Computed values

compound & system & theory & final-state length of the newly formed Ge–H bond [Å] \\
\hline
dimerized Ge(100)-(2×1) with one terminal Ge-H bond per dimer atom & etch step H(g) → H (on the site's neighbour Ge), with the surface's Ge-Ge parted (the first reaction of H• near the Ge-Ge back bond of (*Ge)2GeH2; once the site has reacted with 1 H2), 1.28 nm² cell & r2SCAN+rVV10 & 1.56 \\